## Sc₆HfZr₂ (Amm2, orthorhombic), (122) surface
DFT (PBEsol) results
surface energy: 1.51 J/m²

## Y₅SiSe₄ (I4/m, tetragonal)
DFT (r2SCAN) results
shear modulus: 47 GPa
Young's modulus: 117 GPa

## K₃W₂O₇ (I4/mmm, tetragonal)
DFT (r2SCAN) results
formation energy: -2.32 eV per atom

## NaMoSeS (P1̄, triclinic)
r²SCAN+rVV10 results
shear modulus: 49 GPa
Young's modulus: 122 GPa

## LaPaNi₂Si₂ (P3̄m1, trigonal), (101̄2) surface, spin-restricted
DFT (r2SCAN) results
surface energy: 1.40 J/m²

## Sc₃ZrP₄ (Cmmm, orthorhombic)
DFT (r2SCAN) results
density: 3.89 g/cm³
energy above competing phases: -1 meV/atom
cohesive energy: 5.59 eV/atom
states at Fermi level: 0.21 per eV per atom

## LaBe₃N₃ (Pm3̄n, cubic), neutral N vacancy
DFT (r2SCAN) results
change of the net moment by a vacancy: 1 μB

## CsInO₂ (R3̄m, rhombohedral)
DFT (r2SCAN) results
bulk modulus: 95 GPa

## Ba5Ta4O15 (P-3m1), (0001) surface, slab: large
the study of adsorption in HSE06 (starting from r²SCAN's structures) results
remark: at this coverage
adsorption energy of OH by HSE06: 2.83 eV

## Sr15LaAcHf15O48 (P1)
r²SCAN0 results
formation energy: -3.67 eV per atom

## W₂Co (P4₂/mnm, tetragonal), (001) surface
DFT (r2SCAN) results
work function: 4.44 eV

## Cu₂₄Al₇Sb (Pm3̄m, cubic)
DFT (LDA) results
formation energy: -0.15 eV per atom